{"formula": "AsTe", "sg": "Fm-3m", "xc": "r2SCAN+rVV10", "D_calc [g/cm^3]": 6.63, "energy relative to the most stable decomposition products [meV per atom]": 125, "E_coh per atom [eV atom⁻¹]": 2.66, "N(EF) [per eV per atom]": 0.48}